Calculated properties

interstitial F at the coincidence interface of B20 CoSi(001) with bcc Ta(110), one solute atom per 1.15 nm², with Ta strained 2.7% and -3.2% to fit a 6:15 surface-cell match at 1° rotation | r2SCAN (remark: not checked against measurements; an idealized interface, with no sites tried inside the Ta; r2SCAN probably overstates its magnetism; may not be fully relaxed; the host has moments that may be an artifact; the interface was relaxed in a higher electronic state) | segregation energy of the most favorable segregation site, with respect to an interstitial site in bulk CoSi (negative for binding) -4.80 eV